DFT results

Al2As2In3Sb3 (space group R3m, rhombohedral), (0001) biaxial strain, ε = -1% by r²SCAN → ε⊥ (normal to the (0001) plane) 0.559 %
Al6As3In2Sb5 (space group P3m1, trigonal), (0001) biaxial strain, ε = -0.5% by r²SCAN → ε⊥ (normal to the (0001) plane) 0.223 %
Pb4Se2SnTe3 (space group R-3m, rhombohedral), (0001) biaxial strain, ε = +0.75% by HSE06 → ε⊥ (normal to the (0001) plane) -0.764 %
Al2Cd2Se3Te2 (space group P-3m1, trigonal), (0001) biaxial strain, ε = -3% by HSE06+D3 → ε⊥ (normal to the (0001) plane) 1.728 %
AuCa2ClO2 (space group R-3m, rhombohedral), (0001) biaxial strain, ε = -2% by HSE06 → ε⊥ (normal to the (0001) plane) 1.306 %
AlFeH6Na (space group P312, trigonal), (0001) biaxial strain, ε = +1.5% by HSE06 → ε⊥ (normal to the (0001) plane) -0.887 %
Pb2Y2ZnW2O12 (space group R-3), +0.5% biaxial strain in the (0001) plane by r²SCAN → ε⊥ (normal to the (0001) plane) -0.447 %
Nb2Re2S5Te3 (space group P3m1), -1% biaxial strain in the (0001) plane by r2SCAN+D3(BJ) → ε⊥ (normal to the (0001) plane) 0.672 %
Al4InN7Sc2 (space group R3m, rhombohedral), (0001) biaxial strain, ε = +1% by r²SCAN → ε⊥ (normal to the (0001) plane) -0.479 %
SSc2Te2 (space group R-3m, rhombohedral), (0001) biaxial strain, ε = +1.6% by r2SCAN+rVV10 → ε⊥ (normal to the (0001) plane) -0.837 %
Al5CoNi4 (space group P3m1, trigonal), (0001) biaxial strain, ε = -2.4% by PBEsol → ε⊥ (normal to the (0001) plane) 1.515 %
Sb3ScSe6 (space group R-3m, rhombohedral), (0001) biaxial strain, ε = +1% by r2SCAN+rVV10 → ε⊥ (normal to the (0001) plane) -0.895 %
Ni2PdSn2 (space group P3m1), +0.5% biaxial strain in the (0001) plane by r²SCAN → ε⊥ (normal to the (0001) plane) -0.297 %
CoNi9Pt2 (space group P-3m1, trigonal), (0001) biaxial strain, ε = +0.5% by PBEsol → ε⊥ (normal to the (0001) plane) -0.332 %
SrMgZnF6 (space group P312), +1% biaxial strain in the (0001) plane by HSE06 → ε⊥ (normal to the (0001) plane) -1.232 %
Co6GeNi (space group P-6m2, hexagonal), (0001) biaxial strain, ε = -0.75% by PBEsol → ε⊥ (normal to the (0001) plane) 0.507 %